Computed values

## tantalum niobium telluride (Ta4Nb3Te14) (space group C2/m, no. 12)
r2SCAN+rVV10 results
average volume per atom: 26.7 A^3/atom

## vanadium oxide (V5O6) (space group P3112, no. 151)
DFT-r2SCAN results
average volume per atom: 10.1 A^3/atom